Calculations on LaAgTiO4 (P4/nmm, No. 129) with r2SCAN (remark: or more) yield a hole mass in the heaviest direction of 50 mₑ.

Calculations on KLiBeH4 (P63) with r²SCAN, for one domain at 0 K yield a size of the longitudinal piezoelectric coefficient d along c of 3.9 pC/N.

With r2SCAN, we obtain for MgNiAs (Pnma) a formation energy of -0.5 eV per atom.

With r²SCAN, of the electrons alone, at long wavelengths, we obtain for β-GaS (P63/mmc) a birefringence of 0.325 and a refractive index of 2.420. In the lab, it shows a refractive index of 2.715 (at 633 nm).

With HSE06, we obtain for ScTaO3F2 (Pba2) a theoretical band gap of 4.3 eV.

Calculations on LiLaTa2O7 (I-4m2, No. 119) with r2SCAN yield an electronic permittivity by r2SCAN of 4.05.

With HSE06+D3, we obtain for Pd2OBr2 (I4_1/amd, No. 141) a theoretical band gap of 1.7 eV.

Calculations on TiTaRu2 (R-3m) with r2SCAN yield a magnetic moment of 0.0 μB per atom.